Calculated properties

When Ir₂ZnB₂ [I4/mmm] is calculated with DFT (r2SCAN), the magnetic moment per atom is 0.00 Bohr magnetons per atom.
We ran DFT (PBE) on Hf2WCoB4 [Immm] and found that its density is 11.33 g/cm³, its cohesive energy (E_coh) is 6.84 eV per atom and its density of states at the Fermi level is 0.41 per eV per atom.
We ran DFT (r2SCAN) on GaAlSi₂O₆ [Fmm2] and found that its density is 2.47 g/cm³, its energy relative to competing phases is 111 meV per atom and its cohesive energy (E_coh) is 5.99 eV per atom.
When caesium cadmium triiodide [P1̄] is calculated with r²SCAN+rVV10, the heat of formation is -1.14 eV per atom.
We ran DFT (r2SCAN) on EuIr₂P₂ [P4/nmm] and found that its shear modulus is 82 GPa and its elastic modulus is 214 GPa.
When Cs2Tc(PO4)2 [P-3] is calculated with DFT (r2SCAN), the heat of formation is -2.26 eV per atom.
When Rb₂KCuCl₆ [P2₁/c] is calculated with r²SCAN+rVV10, the maximum atomic magnetic moment μ_max is 0.85 Bohr magnetons, the net magnetization is 0.00 T and the energetic preference for ferromagnetism over the lowest-lying alternative ordering is -3 meV per magnetic atom.
When LiMg₂Ga [Fm3̄m] is calculated with DFT (r2SCAN), the density is 2.87 g/cm³, the cohesive energy (E_coh) is 2.16 eV per atom and the density of states at the Fermi level is 0.222 per eV per atom.